Computed values

compound  system  method  remark  quadrupole interaction constant C_Q of the ⁷¹Ga nucleus [MHz]  EFG asymmetry parameter η
amorphous InGaZnO4  Ga atom (bonded to 4 O; 2.99 Å from the defect) at an O vacancy holding one H (charge -1; as H on metal; the missing O was bonded to 1 In and 2 Zn; nearest metals Zn at 1.9 Å, In at 2.2 Å, Zn at 2.4 Å, Ga at 3.0 Å and Zn at 3.5 Å)  r2SCAN meta-GGA  such values missed their lab check; a learned potential made the glass; metals trap two of the electrons, and in HSE06 such forms are almost never as stable as charge +1  15.6  0.23